Computed values

| formula | space group | theory | calculated smallest direct gap [eV] |
|---|---|---|---|
| KScO<sub>2</sub> | #166 | GW (G0W0 from PBE) | 6.091 |